Calculated properties

Crystal, Symmetry, Case, Method, Remark, Result
monoclinic Pb3Sn3SeS5, Cm, +1.5% (100) biaxial strain, DFT (PBEsol), without LO-TO splitting, top zone-centre optical mode 224 cm-1
monoclinic Ca5MgSSe5, Cm, -, DFT (PBEsol), -, average electronic part of the relative permittivity 5.875; static refractive index n(0) averaged over directions 2.424
tetragonal VCuZn6, P4/mmm, -, HSE06 hybrid DFT, -, calculated E_gap 0.00 eV
cubic MgYCu2, Fm-3m, -, DFT-LDA, -, V/N 17.0 Å³ per atom